Computed values

Q: What does DFT-r2SCAN give for orthorhombic SrTaOF5 [Pmmn]?
A: The shear elastic modulus is 34 GPa and the E-modulus is 87 GPa.

Task: estimate the DFT-r2SCAN result for hexagonal BeSi2C3 [P63/mmc].
Answer: high-frequency dielectric constant ε∞ (r2SCAN) 7.04